HISS+SOC gives Ta<sub>2</sub>GaC MAX phase in No. 194 a computed band gap of 0.00 eV.
MACE-MPA-0 (machine-learned potential) predicts that tetragonal Sc<sub>3</sub>Rh<sub>2</sub>Ag in No. 123 has a shear modulus (Hill average) of 38.73 GPa, a Young's modulus (Hill average) of 102.7 GPa, an elastic constant C11 of 148.2 GPa, an elastic constant C12 of 77.00 GPa, an elastic constant C13 of 76.57 GPa and an elastic constant C33 of 132.6 GPa.
HSE06 gives tetragonal ordered ZnZr<sub>0.5</sub>Ti<sub>0.5</sub> in No. 99 (remark: without LO-TO splitting) a top optical phonon of 260 cm⁻¹.
r2SCAN+D3(BJ) gives monoclinic ordered GaTe<sub>0.75</sub>Se<sub>0.25</sub> in No. 6 a shortest distance from Ga to its first shell of neighbours of 2.425 Å and a longest distance from Ga to its first shell of neighbours of 2.683 Å.
r²SCAN gives In4AlP5 in I-4 a mean electron mass of 0.11 electron masses.
PET-OMAD-S (machine-learned potential) gives Al2ScPd3 in P4/mmm an elastic constant C44 of 62.34 GPa and a Poisson's ratio (Hill average) of 0.346.
r²SCAN gives tetragonal CsAgPo in No. 129 (remark: doubtful) a hole mass (harmonic mean over directions) of 0.483 m_e.
PBEsol gives InGa3PAs3 in R3m (+3% uniaxial strain along [1-100], other dimensions held) (remark: without LO-TO splitting) a top optical phonon of 318 cm⁻¹.
LDA predicts that tetragonal Ru<sub>3</sub>ZnGa<sub>2</sub> in No. 123 (remark: doubtful: it includes the strain energy of another functional's geometry) has an energy of formation of -0.15 eV per atom.
HSE06 predicts that hexagonal diamond Si in No. 194 ((10-10) biaxial strain, ε = -1.5%) has a computed smallest direct gap of 1.527 eV. In experiments on unstrained Si (Fd-3m), the smallest direct gap is 3.4 eV (298 K, at Γ).
LDA predicts that cubic AuPdSn in No. 216 has an energy of formation of -0.13 eV per atom.
HSE06 gives tetragonal CoPd<sub>3</sub> in No. 123 (+2% biaxial (001) strain at constant perpendicular cell length) a net moment of 0.82 μB per atom. In experiments on unstrained CoPd3 (phase not stated), the saturation moment per atom is 0.84 μB.
B3PW91 predicts that Y2O2Te in I4/mmm has a computed smallest direct gap of 3.567 eV.
LDA gives CaIrRuSi2 in I-4m2 a density of states within about 0.2 eV of the Fermi level of 0.487 states/eV per atom.
HSE12+SOC predicts that tetragonal AuPd<sub>2</sub>Sn in No. 123 (with the lattice vectors of AuAg<sub>2</sub>Sn) has a density of states within about 0.2 eV of the Fermi level of 0.382 states/eV per atom and a mean Fermi velocity of 6.724 10⁵ m/s.
MACE-MPA-0 (machine-learned potential) predicts that trigonal PdAu<sub>2</sub>Cu<sub>9</sub> in No. 164 (remark: without LO-TO splitting) has a top optical phonon of 213 cm⁻¹.
PBEsol predicts that tetragonal CuNiZn<sub>2</sub> in No. 123 has a lowest optical phonon at the zone centre (negative if imaginary) of 139.8 cm⁻¹, a resistivity from phonons at 300 K (in the basal plane) of 5.834 μΩ cm, a resistivity from phonons at 300 K (along c) of 5.050 μΩ cm, an electron-phonon coupling constant λ of 0.233 and an electrons' mean free path at 300 K of 13.82 nm.
SevenNet-0 (machine-learned potential) gives monoclinic Ta<sub>6</sub>ZnGa<sub>2</sub>Al<sub>3</sub> in No. 5 an energy of formation of -0.21 eV per atom.
HSE06 gives Ga5Al3Sb7As in Pm a computed band gap of 1.06 eV.
r²SCAN gives LiHgN in R3m (on the lattice of LiCdN) a density of states within about 0.2 eV of the Fermi level of 0.209 states/eV per atom.
optPBE-vdW predicts that monoclinic ordered KLiTe<sub>0.25</sub>Se<sub>0.75</sub> in No. 6 has a mean electron mass of 0.27 electron masses.
LDA predicts that tetragonal CaZn<sub>2</sub>Si<sub>2</sub> in No. 139 has a density of states within about 0.2 eV of the Fermi level of 0.203 states/eV per atom.
LDA predicts that orthorhombic ordered CsPbI<sub>2</sub>Cl<sub>0.5</sub>Br<sub>0.5</sub> in No. 38 has a computed band gap of 1.53 eV.
MS-PBEl gives TaNbCu3Al3 in P4mm a density of states within about 0.2 eV of the Fermi level of 0.515 states/eV per atom.